- Li₂ReCl₆ (C2/m): r2SCAN+rVV10 atomic volume 21.7 Å^3/atom
- YFe₂Co₃ (P6/mmm): DFT-r2SCAN net spin moment 1.61 μB/atom
- CO₂-I: DFT-PBEsol net spin moment 0.00 μB/atom
- Mn₂Se₃ (P-3m1), transition: Curie: r2SCAN linear response, mean field mean-field T_C from linear-response exchange parameters 883 K
- LuCoSn (Pnma): DFT-r2SCAN atomic volume 19.8 Å^3/atom
- BaAl₂O₄ (P2₁2₁2₁): DFT-r2SCAN net spin moment 0.00 μB/atom
- SrMn(PO₄)₂ (C2/c): r2SCAN+U relative volume change on filling with lithium 9.2 %, V_avg for Li intercalation 3.55 V, average binding energy of interstitial Li 3.55 eV/atom, energy of the Li-filled structure relative to competing phases 31 meV per atom, average lithium insertion voltage 3.55 V
- Os₉Ir (R3m): DFT-r2SCAN shear elastic modulus 274 GPa, Young's modulus (Y) 676 GPa
- Mg(OH)Cl (R3m): rev-vdW-DF2 net spin moment 0.00 μB/atom
- Mg₂VO₃ (C2/m), start: HSE06: spin-polarised G0W0@HSE06 (with PBE+U's spin-orbit coupling added) HSE06+G0W0 band gap with spin-orbit coupling 4.16 eV, conduction band edge spin splitting (HSE06+G0W0 with SOC) 0.00 eV, separation between the CBM and the lowest empty d state in spin-orbit-corrected one-shot GW starting from HSE06 1.34 eV
- BaSrIr4Ge4 (P4/mmm), no spin: DFT-r2SCAN formation energy per atom -0.70 eV/atom
- Sc4AsP3 (R-3m): DFT-r2SCAN net spin moment 0.00 μB/atom
- KLi₂TlCl₄ (I422): r2SCAN+rVV10 formation energy per atom -1.89 eV/atom
- Mg₃OCl₄ (Ima2): DFT-PBE mass per unit volume 1.56 g/cm3, cohesive energy of the solid 3.67 eV/atom
- Cs₂TlScBr₆ (Fm-3m): r2SCAN+rVV10 bulk elastic modulus 20 GPa
- CsSc(SeO4)2 (P-3m1): DFT-HSE06 net spin moment 0.00 μB/atom